First-principles data

| formula | space group | functional | energy of formation [eV per atom] |
|---|---|---|---|
| Sc3P | Pnma | GGA-PBEsol | -0.86 |